amorphous InGaZnO4 quenched at 270 K/ps, O atom (bonded to 1 In and 2 Ga; 2.29 Å from the defect) at an O vacancy (charge +2; the missing O was bonded to 2 In and 1 Ga; nearest metals Ga at 2.1 Å, In at 2.4 Å, In at 2.8 Å, Ga at 3.5 Å and In at 3.8 Å); r²SCAN (remark: such values missed their lab check; a learned potential made the glass; includes a lasting rearrangement of the glass); ¹⁷O quadrupole coupling constant (C_Q): 6.06 MHz; EFG tensor asymmetry: 0.11